Mg4Rh2AuCu intermetallic (R-3m, No. 166) by WC -> average DOS within approximately ±0.4 eV of the Fermi level 0.377 states/eV per atom
scandium indium sulfide (ScInS2) (R-3m, No. 166) by PET-OMAD-S (machine-learned potential) (remark: without LO-TO splitting) -> highest phonon wavenumber at q = 0 (without LO–TO splitting) 316 1/cm
In4AsNSb2 (Pm, No. 6) by r²SCAN -> ΔE_f -0.1 eV atom⁻¹
manganese chromium tantalum oxide (MnCr2TaO8) (Cmmm, No. 65), (010) face, 9.6 Å film by HSE (remark: not the ground state) -> magnetic moment per atom 0.7 μB/atom
HfAg3 (P4/nmm), neutral Hf vacancy, 32-atom cell by GGA-PBEsol -> average DOS within approximately ±0.4 eV of the Fermi level 0.482 states/eV per atom
Ti2WCo3Al3 intermetallic (Amm2, No. 38) by optB88-vdW (remark: doubtful: it includes the strain energy of another functional's geometry) -> ΔE_f -0.3 eV atom⁻¹
TiPt2Al intermetallic (P4/mmm, No. 123), (110) face, 4.0 Å film by r²SCAN -> average DOS within approximately ±0.2 eV of the Fermi level 0.710 states/eV per atom
Br4I3Cl (Imm2, No. 44) by r2SCAN+D3(BJ) -> ΔE_f -0.3 eV atom⁻¹
hafnium niobium titanium carbide (HfNbTi3C5) (R3m, No. 160), Ta incorporated on the Ti sublattice (site 3 of 3), 1 in 12 by HSE -> average DOS within approximately ±0.4 eV of the Fermi level 0.178 states/eV per atom
thallium aluminum iodide (TlAlI4) (P21/c, No. 14), Te incorporated on the I sublattice (site 1 of 4), 1 in 16 by DFT-LDA -> total spin moment m_s of the cell 1 μ_B, highest spin magnetic moment among all atomic sites 0.750 μ_B
CoAl7 (P2/m), Ge substituting for Al (site 2 of 5), 14.3% Ge by WC -> average DOS within approximately ±0.4 eV of the Fermi level 0.432 states/eV per atom
tin germanide (Sn3Ge4) (C2/m, No. 12) by r²SCAN -> atomic volume 28 Å³ per atom